{"compound": "MoCs2Br6", "space_group": "P-3m1, trigonal", "method": "PBEsol+DMFT", "largest paramagnetic-state d-shell local moment at long times [μ_B]": 1.911, "largest equal-time local magnetic moment of any d shell [μ_B]": 2.352, "quasiparticle mass renormalization": 3.177}
{"compound": "TiZrSe2H2Br2", "space_group": "R3m, rhombohedral", "system": "1/1 superlattice", "method": "PBEsol+DMFT", "largest paramagnetic-state d-shell local moment at long times [μ_B]": 0.039, "largest equal-time local magnetic moment of any d shell [μ_B]": 1.511}
{"compound": "AlCuNiZr", "space_group": "P-3m1, trigonal", "method": "PBEsol+DMFT", "largest paramagnetic-state d-shell local moment at long times [μ_B]": 0.061, "largest equal-time local magnetic moment of any d shell [μ_B]": 1.020, "quasiparticle mass renormalization": 1.083}
{"compound": "Ga2RuIr", "space_group": "Fm-3m", "method": "PBEsol+DMFT", "largest paramagnetic-state d-shell local moment at long times [μ_B]": 0.035, "largest equal-time local magnetic moment of any d shell [μ_B]": 1.421, "quasiparticle mass renormalization": 1.085}
{"compound": "Co2MoCrTi4", "space_group": "P4/mmm, tetragonal", "system": "1/1 superlattice", "method": "PBEsol+DMFT", "largest paramagnetic-state d-shell local moment at long times [μ_B]": 0.922, "largest equal-time local magnetic moment of any d shell [μ_B]": 2.213, "quasiparticle mass renormalization": 1.468}
{"compound": "NbTa", "space_group": "R-3m, rhombohedral", "method": "PBEsol+DMFT", "largest paramagnetic-state d-shell local moment at long times [μ_B]": 0.000, "largest equal-time local magnetic moment of any d shell [μ_B]": 1.724, "quasiparticle mass renormalization": 1.036}
{"compound": "Ti2GaZn3", "space_group": "R-3m", "method": "PBEsol+DMFT", "largest paramagnetic-state d-shell local moment at long times [μ_B]": 0.513, "largest equal-time local magnetic moment of any d shell [μ_B]": 1.773, "quasiparticle mass renormalization": 1.433}
{"compound": "Ta2RhAuCo2Cd2", "space_group": "P-4m2", "system": "1 + 1 superlattice", "method": "PBEsol+DMFT", "largest paramagnetic-state d-shell local moment at long times [μ_B]": 0.629, "largest equal-time local magnetic moment of any d shell [μ_B]": 1.503, "quasiparticle mass renormalization": 1.636}